Computed values

When monoclinic CaAgHgBr<sub>5</sub> (C2/c) is calculated with r²SCAN+rVV10, the field gradient Vzz (Ag) is 12.2 ×10²¹ V/m², the field gradient's asymmetry (Ag) is 0.59, the field gradient Vzz (Ca) is -0.71 ×10²¹ V/m², the field gradient's asymmetry (Ca) is 0.71, the quadrupole coupling size (Ca) is 0.699 MHz and the highest NQR line (Ca) is 0.142 MHz.
When monoclinic Ba<sub>6</sub>BiAs<sub>2</sub>P (P2<sub>1</sub>/c) is calculated with r²SCAN+rVV10, the field gradient Vzz (Bi) is 33.2 ×10²¹ V/m², the field gradient's asymmetry (Bi) is 0.66, the quadrupole coupling size (Bi) is 338 MHz, the highest NQR line (Bi) is 54.3 MHz, the field gradient Vzz (As) is -4.92 ×10²¹ V/m² and the field gradient's asymmetry (As) is 0.76.
When orthorhombic Y<sub>3</sub>ReC<sub>3</sub> (Cmcm) is calculated with r2SCAN, the field gradient Vzz (Re) is 45.4 ×10²¹ V/m², the field gradient's asymmetry (Re) is 0.90, the quadrupole coupling size (Re) is 2132 MHz and the highest NQR line (Re) is 574 MHz.
When Zr2Pd9Te (P4/mmm) is calculated with r2SCAN, the field gradient Vzz (Zr) is -0.16 ×10²¹ V/m², the field gradient's asymmetry (Zr) is 0.00, the quadrupole coupling size (Zr) is 0.676 MHz and the highest NQR line (Zr) is 0.203 MHz.
We ran r2SCAN on NbNiCu (Imm2) and found that its field gradient Vzz (Nb) is 3.63 ×10²¹ V/m², its field gradient's asymmetry (Nb) is 0.72, its quadrupole coupling size (Nb) is 28.0 MHz, its highest NQR line (Nb) is 4.47 MHz, its field gradient Vzz (Ni) is -2.63 ×10²¹ V/m² and its field gradient's asymmetry (Ni) is 0.93.
When Tl2YNpO6 (Fm-3m) is calculated with r2SCAN, the field gradient Vzz (Tl) is 0.00 ×10²¹ V/m², the field gradient Vzz (Y) is 0.00 ×10²¹ V/m², the field gradient Vzz (Np) is 0.00 ×10²¹ V/m², the field gradient Vzz (O) is 2.68 ×10²¹ V/m², the field gradient's asymmetry (O) is 0.00 and the quadrupole coupling size (O) is 1.66 MHz.
When orthorhombic Mg<sub>2</sub>NiRhP<sub>2</sub> (Ibam) is calculated with r2SCAN, the field gradient Vzz (Mg) is -1.47 ×10²¹ V/m², the field gradient's asymmetry (Mg) is 0.19, the quadrupole coupling size (Mg) is 7.07 MHz, the highest NQR line (Mg) is 2.11 MHz, the field gradient Vzz (Ni) is -2.21 ×10²¹ V/m² and the field gradient's asymmetry (Ni) is 0.89.
When monoclinic CmSeBr (P2<sub>1</sub>/c) is calculated with r²SCAN+rVV10, the field gradient Vzz (Se) is -2.46 ×10²¹ V/m², the field gradient's asymmetry (Se) is 0.84, the field gradient Vzz (Br) is -11.5 ×10²¹ V/m², the field gradient's asymmetry (Br) is 0.77, the quadrupole coupling size (Br) is 85.8 MHz and the highest NQR line (Br) is 47.0 MHz.
We ran r2SCAN on monoclinic TlBiP<sub>2</sub>S<sub>6</sub> (P2<sub>1</sub>) and found that its field gradient Vzz (Tl) is -2.54 ×10²¹ V/m², its field gradient's asymmetry (Tl) is 0.87, its field gradient Vzz (Bi) is -12.6 ×10²¹ V/m², its field gradient's asymmetry (Bi) is 0.71, its quadrupole coupling size (Bi) is 129 MHz and its highest NQR line (Bi) is 20.6 MHz.
We ran r²SCAN+rVV10 on monoclinic Cr<sub>2</sub>TiO<sub>8</sub> (C2/c) and found that its field gradient Vzz (Cr) is 5.89 ×10²¹ V/m², its field gradient's asymmetry (Cr) is 0.66, its quadrupole coupling size (Cr) is 21.4 MHz, its highest NQR line (Cr) is 11.4 MHz, its field gradient Vzz (Ti) is 1.79 ×10²¹ V/m² and its field gradient's asymmetry (Ti) is 0.98.
When tetragonal ScMg<sub>14</sub>Zr (P4/mmm) is calculated with r2SCAN, the field gradient Vzz (Sc) is -0.36 ×10²¹ V/m², the field gradient's asymmetry (Sc) is 0.00, the quadrupole coupling size (Sc) is 1.92 MHz and the highest NQR line (Sc) is 0.411 MHz.
We ran r2SCAN on orthorhombic BaAgGe (Imm2) and found that its field gradient Vzz (Ag) is 17.9 ×10²¹ V/m², its field gradient's asymmetry (Ag) is 0.25, its field gradient Vzz (Ge) is 8.19 ×10²¹ V/m², its field gradient's asymmetry (Ge) is 0.07, its quadrupole coupling size (Ge) is 38.8 MHz and its highest NQR line (Ge) is 6.46 MHz.